Calculated properties

## Cu2Ga2TeSe3 (C2)
the study of doping limits (r2SCAN, against HSE06's band edges) results
depth of the n-type pinning level below the bottom of the conduction band: 0.46 eV
p-type pinning energy relative to the VBM: -0.19 eV

## Ge5O(AsO4)6 (11-20) (R-3)
HSE06, as a correction to r2SCAN+rVV10 results
IP (HSE06): 11.38 eV

## WOTe7Cl5 (Pcca)
r2SCAN+rVV10 results
modulus of rigidity: 9 GPa
elastic modulus (E): 24 GPa

## Ho4GaSbS9 (Aea2), (010) surface
r2SCAN results
non-dissociative H2 adsorption energy with the r2SCAN functional: -0.21 eV

## Ti3Cd2B4 (P-3m1)
PBEsol results
magnetization M: 0.0 μB per atom

## Bi(TeO3)I (Pnma), ion: O, by: vacancy, directions: 1
r2SCAN+D4 (on a learned potential's structures, which DFT didn't relax again where its forces were small, with any size correction from that potential's own relaxations) results
remark: here with no correction for the supercell's size
migration energy for vacancy-mediated O diffusion along the most favorable pathway: 0.77 eV

## Sc6AsS3 (P21/m)
r2SCAN results
magnetization M: 0.0 μB per atom

## ScAg3Hg2 (10-13) (P-62m)
r2SCAN results
E_surf: 1.0 J/m2